Computed values

| formula | symmetry | system | functional | result |
|---|---|---|---|---|
| Sb6S2Te7(110) surface | C2/m | d_slab = 8.2 Å | PBEsol | ionization potential 4.65 eV |
| IrNi5 | P-62m | (10-10) surface, 7.5 Å film | HSE06 | magnetic moment per atom 0.93 μB/atom |
| In3Se2 | R-3m | point defect P_Se, 1 out of 14 | HSE06 | DOS within ~0.4 eV of E_F 0.229 states/eV per atom |
| W2Cr2CN3 | P-6m2 | point defect Si_C, 1 out of 4 | HSE06 | DOS within ~0.4 eV of E_F 0.318 states/eV per atom |